Calculated properties

HSE06 gives interstitial O atom in the vicinity of the a-Al2O3/a-InGaZn4O7 interface (0.3 Å into the amorphous Al2O3 from interface 2, bonded to 1 Al + 1 O at charge 0, bonded to 2 Al + 1 Ga at charge -2) (remark: one site in one model; shallow levels aren't counted) a thermodynamically stable charge state with E_F at the valence band maximum of amorphous InGaZn4O7 of 0.00 e and a stable charge state with the Fermi level at the conduction band minimum of a-InGaZn4O7 of -2 e. r²SCAN gives interstitial O atom in the vicinity of the a-HfO2/a-InGaZn4O7 interface (1.9 Å from interface 1 in a-HfO2, coordinated by 2 Hf and 1 O in the +2 charge state and by 4 Hf in the -2 charge state) (remark: one site in one model; shallow levels aren't counted) a thermodynamically stable charge state with E_F at the valence band maximum of amorphous InGaZn4O7 of 1 e and a stable charge state with the Fermi level at the conduction band minimum of a-InGaZn4O7 of -2 e.